DFT results

## hexagonal gallium nitride, F-In pair (Fᵢ–In_{Ga}), charge 0, spin 1/2, about C1 symmetry, nucleus: Ga with 4 N at 1.93 to 1.95 Å, 4.54 Å from the atom with the most spin
HSE06 hybrid DFT results
remark: this charge is never the stable one; the isotropic part lacks core polarization
⁶⁹Ga isotropic hyperfine coupling: 16.4 MHz
b(⁶⁹Ga) (axial hf term, A∥ = a + 2b): 3.12 MHz